non-crystalline InGaZnO₄ formed by cooling at 270 kelvin per picosecond, O atom (bonded to 2 In, 1 Ga and 1 Zn; to 2 In and 1 Ga without the defect; 3.74 Å from the defect) at interstitial H (charge +1; as a hydroxyl; nearest metals Zn at 2.3 Å, Zn at 2.4 Å, Ga at 2.5 Å, Ga at 2.8 Å and In at 3.2 Å) by r²SCAN (remark: such values missed their lab check; a learned potential made the glass) → C_Q (e²qQ/h) of ¹⁷O 4.87 MHz, electric field gradient asymmetry parameter 0.44